Computed values

orthorhombic ZrCuSi (space group Pnma, No. 62), neutral missing copper atom, copper-rich environment / r2SCAN / energy of formation 1.36 eV
monoclinic K2AgAs3Se6 (space group P21/c, No. 14), nitrogen incorporated on the selenium sublattice, 4e site (0.22, 0.09, 0.92) / r2SCAN+rVV10 with HSE06 band edges / luminescence band width at room temperature for capture of an electron by the defect with charge 0 0.22 eV
pyrite-type SnO2 (space group Pa-3), S on O's site / DD-RSH-CAM (remark: further charges may be stable) / charge-state transition level (+4/+2) referenced to the VBM 2.07 eV / charge-state transition level (+4/+2) under the CBM 1.36 eV / charge-state transition level (+2/0) referenced to the VBM 2.94 eV / charge-state transition level (+2/0) under the CBM 0.48 eV
tetragonal Ca4AsPO (space group I4mm, No. 107), carbon incorporated on the arsenic sublattice / HSE06 / charge-state transition level (+1/0) referenced to the VBM 0.41 eV / charge-state transition level (+1/0) under the CBM 1.62 eV / charge-state transition level (0/-1) referenced to the VBM 0.92 eV / charge-state transition level (0/-1) under the CBM 1.11 eV
monoclinic Sr2Mg(BO3)2(11-2) surface (space group C2/m, No. 12), 2 O termination above Sr, from the bulk band edges / r2SCAN / ionization potential 5.49 eV
monoclinic BaMnFeF7(011) surface (space group P21/c, No. 14), F termination above F, a half-occupied layer of F and BaFeF, from the bulk band edges / HSE06 / electron affinity χ 4.13 eV
trigonal chromium potassium sulfate (KCr(SO4)2) (space group P-3, No. 147), neutral missing chromium atom, chromium-rich environment / r2SCAN+U / total magnetic moment change ΔM -6 Bohr magnetons
BaIrP (space group P213), dilute Sc solute / r2SCAN (remark: it replaces Ba; with a chemical potential of -1.49 eV for the replaced atom) / solution enthalpy referenced to the pure solute element -0.51 eV
hexagonal cadmium sulfide(10-10) surface, CdS termination above CdS, from the bulk band edges / HSE06 / electron affinity χ 4.49 eV; vs lab value: CdS (P63mc): electron affinity = 4.5 eV
BeSe0.631Te0.369 (space group F-43m, No. 216), disordered solid solution / HSE06 / calculated VBM–CBM gap 2.96 eV
Cs2TeI6 (space group Fm-3m), interstitial H / r2SCAN+rVV10 with HSE06 band edges (remark: further charges may be stable) / charge-state transition level (+1/0) referenced to the VBM 1.00 eV / charge-state transition level (+1/0) under the CBM 0.77 eV
LiYbSb (space group Pnma), dilute Mn solute / r2SCAN (remark: it replaces Yb; with a chemical potential of -1.77 eV for the replaced atom) / solution enthalpy referenced to the pure solute element 0.46 eV
La0.875Ca0.125VO3 (space group Pnma, No. 62), disordered solid solution / r2SCAN+U / formation energy from the elements -3.23 eV per atom
quartz (silica) (space group P3221, No. 154), arsenic-nitrogen pair (As_Si–N_O) / HSE06 / pair binding energy (isolated defects minus complex) for As_Si^+1 + N_O^0 -> (As_Si–N_O)^+1 0.60 eV / pair binding energy (isolated defects minus complex) for As_Si^+1 + N_O^-1 -> (As_Si–N_O)^0 2.76 eV
Hf(HPO4)2·H2O (space group P21/c), Cl on O's site, site 4e at 0.27 0.72 0.77 / HSE06 / charge-state transition level (+1/-1) referenced to the VBM 4.45 eV / charge-state transition level (+1/-1) under the CBM 3.22 eV
tetragonal strontium disulfide (SrS2) (space group I4/mcm, No. 140), missing strontium atom, optimal growth conditions for forming the defect / r2SCAN with HSE06 band edges (remark: further charges may be stable) / defect formation energy E^f for a mid-gap Fermi level -0.33 eV